{"compound": "ferroelectric orthorhombic hafnium(IV) oxide", "system": "Ba on the Hf site", "method": "DD-RSH-CAM", "nearest-neighbour Ba–O distance, charge state 0 [Å]": 2.33, "Ba off-site displacement, q = 0 [Å]": 0.21, "nearest-neighbour Ba–O distance, charge state -1 [Å]": 2.33, "Ba off-site displacement, q = -1 [Å]": 0.23, "nearest-neighbour Ba–O distance, charge state -2 [Å]": 2.30, "Ba off-site displacement, q = -2 [Å]": 0.16}
{"compound": "rhombohedral IGZO", "space_group": "No. 160", "system": "Ba on the In site", "method": "DD-RSH-CAM", "nearest-neighbour Ba–O distance, charge state +1 [Å]": 2.39, "Ba off-site displacement, q = +1 [Å]": 0.76, "nearest-neighbour Ba–O distance, charge state 0 [Å]": 2.46, "Ba off-site displacement, q = 0 [Å]": 0.33, "nearest-neighbour Ba–O distance, charge state -1 [Å]": 2.47, "Ba off-site displacement, q = -1 [Å]": 0.33}